Computed values

The etch step (*O)2SiF2 + FNO(g) → (*O)SiF3 + *ONO (FNO breaking the Si-O back bond) on α-quartz SiO$_{2}$(0001) surface with 9.7 geminal OH groups per nm² (1.44 nm² cell) was studied in r2SCAN+rVV10, where its new Si-F bond length in the product equals 1.58 Å and its new O-N bond length in the product equals 1.53 Å.